{"compound": "monoclinic CdCuGaS3", "space_group": "Cm, no. 8", "method": "HSE06", "energy of formation [eV per atom]": -0.72}
{"compound": "orthorhombic CuO4Y2", "space_group": "Cmce, no. 64", "method": "r2SCAN+U", "density [g/cm³]": 5.77, "energy above competing phases [meV/atom]": 23}